monoclinic HfO2, substitutional yttrium on the hafnium site paired with substitutional magnesium on the hafnium site (Y_Hf–Mg_Hf)
functional: HSE
remark: the host may rearrange around Mg_Hf–Y_Hf(+2); the host may rearrange around Mg_Hf(+2); the host may rearrange around Y_Hf(+1)
binding energy for Fermi level at the host's own trapped hole's level (isolated defects minus complex): 0.73 eV

4H-SiC, substitutional vanadium on the silicon site paired with a silicon antisite on the carbon site
functional: r²SCAN
binding energy for (Si_C-V_Si) (q = +2) from Si_C (q = +1) + V_Si (q = +1) (isolated defects minus complex): 0.90 eV
binding energy for (Si_C-V_Si) (q = +1) from Si_C (q = 0) + V_Si (q = +1) (isolated defects minus complex): 1.01 eV
binding energy for (Si_C-V_Si) (q = 0) from Si_C (q = 0) + V_Si (q = 0) (isolated defects minus complex): 0.81 eV
binding energy for (Si_C-V_Si) (q = -1) from Si_C (q = 0) + V_Si (q = -1) (isolated defects minus complex): 0.66 eV

monoclinic ZrO2 in No. 14, substitutional scandium on the zirconium site paired with substitutional lanthanum on the zirconium site (Sc_Zr–La_Zr)
functional: PBE0
binding energy for (La_Zr-Sc_Zr) (q = -2) from La_Zr (q = -1) + Sc_Zr (q = -1) (isolated defects minus complex): -0.10 eV

alpha-quartz SiO2, missing silicon atom paired with substitutional sulfur on the oxygen site (Va_Si–S_O)
functional: HSE
remark: S_O–v_Si(-4) may not be converged; v_Si(-4) may not be converged
binding energy for (S_O-Va_Si) (q = -4) from S_O (q = 0) + Va_Si (q = -4) (isolated defects minus complex): 1.40 eV

bixbyite In2O3, substitutional nitrogen on the oxygen site paired with substitutional gallium on the indium site (N_O–Ga_In)
functional: HSE
remark: the host may rearrange around Ga_In–N_O(+4); N_O(+5) may not be converged
binding energy for Fermi level at the host's own trapped hole's level (isolated defects minus complex): 0.35 eV

monoclinic Ga2O3, substitutional nitrogen on the oxygen site paired with substitutional aluminum on the gallium site (N_O–Al_Ga)
functional: PBE0
remark: Al_Ga–N_O(+4) has rearranged away from the named sites; the host may rearrange around Al_Ga–N_O(+4)
binding energy for (Al_Ga-N_O) (q = +4) from Al_Ga (q = 0) + N_O (q = +4) (isolated defects minus complex): -0.14 eV

wurtzite GaN, interstitial fluorine paired with substitutional iron on the gallium site (F_i–Fe_Ga)
functional: r²SCAN
remark: Fe_Ga–F_i can rearrange into a lower defect; F_i can rearrange into a lower defect
binding energy for (Fe_Ga-F_i) (q = 0) from Fe_Ga (q = 0) + F_i (q = 0) (isolated defects minus complex): 1.01 eV
binding energy for (Fe_Ga-F_i) (q = -1) from Fe_Ga (q = 0) + F_i (q = -1) (isolated defects minus complex): 0.18 eV

corundum (Al2O3), substitutional gallium on the aluminum site paired with substitutional carbon on the aluminum site (Ga_Al–C_Al)
functional: PBE0
remark: C_Al–Ga_Al(-5) can rearrange into a lower defect; C_Al–Ga_Al(-5) has rearranged away from the named sites; the host may rearrange around C_Al–Ga_Al(-5); some electrons of C_Al–Ga_Al(-5) may be the host's own; C_Al–Ga_Al(-5) may not be converged; the host may rearrange around C_Al(-3); some electrons of Ga_Al(-2) may be the host's own
binding energy for (C_Al-Ga_Al) (q = -5) from C_Al (q = -3) + Ga_Al (q = -2) (isolated defects minus complex): 1.58 eV

beta-Si3N4 in P63/m, Si on N's site next to interstitial O
functional: PBE0
remark: Si_N–O_i can rearrange into a lower defect; the host may rearrange around O_i(-2)
binding energy for (Si_N-O_i) (q = -1) from Si_N (q = +1) + O_i (q = -2) (isolated defects minus complex): 3.26 eV
binding energy for (Si_N-O_i) (q = -3) from Si_N (q = -1) + O_i (q = -2) (isolated defects minus complex): -0.03 eV

HfZrO4 in No. 7, substitutional yttrium on the zirconium site paired with substitutional gallium on the hafnium site (Y_Zr–Ga_Hf), ordered alloy phase
functional: HSE
binding energy for Fermi level in the middle of the gap (isolated defects minus complex): -0.06 eV
binding energy for neutral pair from neutral constituents (isolated defects minus complex): 1.26 eV

InGaZnO4 in P2/m, Al on Ga's site next to a vacancy of In, an ordered alloy
functional: HSE
remark: Al_Ga–v_In can rearrange into a lower defect
binding energy for Fermi level in the middle of the gap (isolated defects minus complex): -0.02 eV
binding energy for Fermi level at the conduction band minimum (isolated defects minus complex): -0.02 eV

diamond cubic Si in Fd-3m, Sb on Si's site next to Sn on Si's site
functional: HSE
binding energy for Fermi level at the valence band maximum (isolated defects minus complex): 0.01 eV
binding energy for Fermi level in the middle of the gap (isolated defects minus complex): 0.01 eV
binding energy for Fermi level at the conduction band minimum (isolated defects minus complex): 0.01 eV
binding energy for neutral pair from neutral constituents (isolated defects minus complex): 0.01 eV